DFT results

[PBE+U] monoclinic Cs6 Ni2 O5 (C2/m, monoclinic): formation energy = -1.21 eV per atom
[DFT-LDA] Y2AlN3 (R3) (remark: doubtful: it includes the strain energy of another functional's geometry): formation energy = -1.87 eV per atom